[LAK on r2SCAN geometries] amorphous InGaZnO4 with a low mass density of 5.53 g cm⁻³, O atom (bonded to 1 Ga and 2 Zn at 1.85 to 1.91 Å), defect-free, quenched sample 8 (remark: such values missed their lab check; a learned potential made the glass; the sign means little, as η is near 1): electric quadrupole coupling constant C_Q of the O-17 nucleus = 4.72 MHz